DFT results

DFT (LDA) predicts that Cu1 Ni1 Ta1 in P6̄m2 has an average DOS within approximately ±0.2 eV of the Fermi level of 0.691 states/eV per atom and an average Fermi velocity of 4.492 10⁵ m/s. DFT (r2SCAN) predicts that the (100) face of Ca1 Ga1 Ge1 Rh2 in P4/nmm (film 6.2 angstroms in thickness) has an average DOS within approximately ±0.2 eV of the Fermi level of 0.411 states/eV per atom. SG4 predicts that the (0001) face of Ag3 Ga3 In1 in P6₃/mmc (film 11.9 angstroms in thickness) (remark: doubtful) has an average DOS within approximately ±0.2 eV of the Fermi level of 0.463 states/eV per atom. DFT (r2SCAN) predicts that the (110) surface of Y3CoTe in P21/m (13.8 Å film) has an average DOS within approximately ±0.2 eV of the Fermi level of 0.871 states/eV per atom. hybrid DFT (HSE06) gives the (112̄0) face of C1 Hf2 N3 Ta2 in P3̄m1 (film 4.6 angstroms in thickness) an average DOS within approximately ±0.2 eV of the Fermi level of 0.519 states/eV per atom. DFT (LDA) gives the (100) face of Al2 Ca1 Cu2 in P4/nmm (film 6.2 angstroms in thickness) (remark: doubtful) an average DOS within approximately ±0.2 eV of the Fermi level of 0.502 states/eV per atom. DFT-PBEsol gives the (101̄0) face of Pd5 Zn1 in P6̄2m (film 12.3 angstroms in thickness) an average DOS within approximately ±0.2 eV of the Fermi level of 1.608 states/eV per atom. HISS predicts that the (110) surface of Fr2NbBr6 in Fm-3m (15.2 Å film) has an average DOS within approximately ±0.2 eV of the Fermi level of 0.580 states/eV per atom. hybrid DFT (HSE06) gives C3 Hf1 Zr2 in I4/mmm an average DOS within approximately ±0.2 eV of the Fermi level of 0.093 states/eV per atom. DFT (r2SCAN) gives the (100) face of Ag4 In2 Zn1 in C2/m (film 11.9 angstroms in thickness) (remark: doubtful) an average DOS within approximately ±0.2 eV of the Fermi level of 0.411 states/eV per atom. DFT-PBEsol predicts that the (0001) face of Co1 Ni2 in P3̄m1 (film 6.0 angstroms in thickness) has an average DOS within approximately ±0.2 eV of the Fermi level of 1.393 states/eV per atom, a spin polarization near EF of -77.84 % and a highest spin magnetic moment among all atomic sites of 1.787 μ_B. HSE12 predicts that Cu8 Fe1 in I4/mmm (remark: not the ground state) has an average DOS within approximately ±0.2 eV of the Fermi level of 0.238 states/eV per atom, a spin polarization near EF of -12.19 % and a highest spin magnetic moment among all atomic sites of 3.515 μ_B. hybrid DFT (HSE06) predicts that the (110) face of Co1 Ru1 Sc1 Zr1 in P4mm (film 4.5 angstroms in thickness) has an average DOS within approximately ±0.2 eV of the Fermi level of 0.331 states/eV per atom and a spin polarization near EF of -8.14 %. DFT (r2SCAN) predicts that the (001) surface of TiIrGe in Pnma (7.3 Å film) has an average DOS within approximately ±0.2 eV of the Fermi level of 0.667 states/eV per atom. HSE06+D3(BJ) gives Ir1 Se4 Sn1 in C2/m an average DOS within approximately ±0.2 eV of the Fermi level of 0.454 states/eV per atom. hybrid DFT (HSE06) predicts that B4 Nb2 Sc1 in Immm has an average DOS within approximately ±0.2 eV of the Fermi level of 0.178 states/eV per atom.